Simulation summary

Task: estimate the LAK ΔSCF on r2SCAN geometries result for a Zn atom (neighbours O at 1.90, 1.96 and 1.99 Å; H at 1.63 Å; nearest metal Ga at 2.95 Å; 1.63 Å from the defect) at an O vacancy holding one H (charge +1; as H on metal; the missing O was bonded to 3 In and 1 Zn; nearest metals Zn at 1.8 Å, In at 2.2 Å, In at 2.3 Å, In at 2.5 Å and Zn at 3.0 Å) in amorphous InGaZnO4 (remark: not checked against measurements; a learned potential made the glass; without the cell's charged background, about 0.2 eV higher per unit of positive charge).
Answer: core-level Zn 2p binding-energy shift (relative to its element's mean in the defect-free film) 0.58 eV

Task: estimate the LAK result for ScRe2O6 (P21/c, No. 14) (relaxed using the r2SCAN functional, b the shortest axis and a the longest).
Answer: product ρλ of resistivity and mean free path (constant mean free path, from the conductivity's mean over directions) 27.3 ×10⁻¹⁶ Ω m²

Q: What does RPBE give for S in the Mo Σ17 (530)[001] symmetric tilt GB (bcc) (areal solute density 1/0.87 nm⁻²) (remark: the same calculation in r2SCAN missed its lab check)?
A: The segregation energy from a substitutional site in bulk Mo (negative if bound) (most stable site) is -2.22 eV.

Task: estimate the r²SCAN result for W migration by the vacancy mechanism in ZrN (Fm-3m) (on Zr's site, paired with a vacancy of Zr) (remark: not checked against measurements).
Answer: solute-vacancy binding energy (positive if they attract) 0.22 eV

Task: estimate the RPBE//rev-vdW-DF2 result for the surface reaction NH2* + O* ⟶ NH* + OH* on the Co/Si-terminated CoSi2(110) slab.
Answer: activation barrier from the separately adsorbed reactants 0.77 eV

Q: What does LAK give for δ-Pd2Al3 (P-3m1, No. 164) (geometry optimized at the r²SCAN level)?
A: The ballistic conductance per area (across the (0001) plane) is 0.423 ×10¹⁵ S/m², the ballistic conductance per area (across the (10-10) plane) is 0.540 ×10¹⁵ S/m², the ballistic conductance per area (across the (11-20) plane) is 0.533 ×10¹⁵ S/m² and the ballistic conductance per area (across the (10-11) plane) is 0.513 ×10¹⁵ S/m².

Q: What does PBEsol give for anti-site disordering in Ru2Al3 (I4/mmm, No. 139) (long-range order parameter S = 0.75, with 1 fully ordered and 0 fully disordered)?
A: The shortest distance from Ru to the nearest Ru is 2.52 Å, the shortest distance from Ru to the nearest Al is 2.40 Å and the shortest distance from Al to the nearest Al is 2.55 Å.

Task: estimate the HSE06 on r2SCAN geometries result for a Ga atom (neighbours O at 1.87, 1.96, 2.00 and 2.21 Å; nearest metal Zn at 2.86 Å; 1.7 Å from the defect) with the most spin in its sphere at an O vacancy (charge +1; the missing O was bonded to 1 Ga and 2 Zn; nearest metals Ga at 1.7 Å, Zn at 1.9 Å, Zn at 2.3 Å, Ga at 3.0 Å and Ga at 3.5 Å) in gallium zinc oxide (amorphous, 1 Ga per 2 Zn) (remark: a learned potential made the glass; this form is never the stable one in HSE06).
Answer: net s spin on the atom (in its PAW sphere) 0.109 electrons, net p spin on the atom (in its PAW sphere) 0.083 electrons and net d spin on the atom (in its PAW sphere) 0.008 electrons